{"formula": "Zn2Cd3Te4Se", "sg": "Cm, no. 8", "xc": "HSE06", "electron band mass [m_e]": 0.11}